* tetragonal CHf2Sc2Sn2 in I4/mmm: r2SCAN spectral reflectance R(λ) at 450 nm 44 %, spectral reflectance R(λ) at 550 nm 49 %, spectral reflectance R(λ) at 633 nm 45 %, spectral reflectance R(λ) at 650 nm 46 %
* Zr6IrP2 in P-62m: r2SCAN spectral reflectance R(λ) at 450 nm 51 %, spectral reflectance R(λ) at 550 nm 57 %, spectral reflectance R(λ) at 633 nm 59 %, spectral reflectance R(λ) at 650 nm 60 %
* LaAu in Cmcm: r2SCAN spectral reflectance R(λ) at 450 nm 44 %, spectral reflectance R(λ) at 550 nm 61 %, spectral reflectance R(λ) at 633 nm 65 %, spectral reflectance R(λ) at 650 nm 65 %
* tetragonal AuPdY2 in P4/mmm: r2SCAN spectral reflectance R(λ) at 450 nm 28 %, spectral reflectance R(λ) at 550 nm 36 %, spectral reflectance R(λ) at 633 nm 58 %, spectral reflectance R(λ) at 650 nm 63 %
* orthorhombic Ir4MoNb3 in Pmmm: r2SCAN spectral reflectance R(λ) at 450 nm 60 %, spectral reflectance R(λ) at 550 nm 57 %, spectral reflectance R(λ) at 633 nm 54 %, spectral reflectance R(λ) at 650 nm 53 %
* Ta4CrMn3 in P4/mmm: r2SCAN spectral reflectance R(λ) at 450 nm 59 %, spectral reflectance R(λ) at 550 nm 57 %, spectral reflectance R(λ) at 633 nm 56 %, spectral reflectance R(λ) at 650 nm 56 %
* monoclinic In4Mg2Y3 in C2/m: r2SCAN spectral reflectance R(λ) at 450 nm 48 %, spectral reflectance R(λ) at 550 nm 51 %, spectral reflectance R(λ) at 633 nm 51 %, spectral reflectance R(λ) at 650 nm 51 %
* monoclinic Rh6TiZr5 in C2/m: r2SCAN spectral reflectance R(λ) at 450 nm 46 %, spectral reflectance R(λ) at 550 nm 52 %, spectral reflectance R(λ) at 633 nm 54 %, spectral reflectance R(λ) at 650 nm 54 %